Computed values

Calculations on a C atom (in C3H8N; bonded to 3 H and N) of reacted Zr(NEtMe)4 (split into C9H24N3Zr (on O and Si) and C3H8N (on Si)) on dehydrated amorphous SiO2 with strained, exposed Si sites and 1.4 free OH/nm² (coverage = 0.69/nm2) with r2SCAN ΔSCF on r2SCAN+rVV10 geometries (remark: its lab check passed, but had no case like this; one small patch, and a learned potential made the glass; the surface is metastable, as it has a lower form; other products may be lower) yield a core-level C 1s binding energy (from the vacuum level of the adsorbate-free surface, calibrated to one measured line) of 290.37 eV.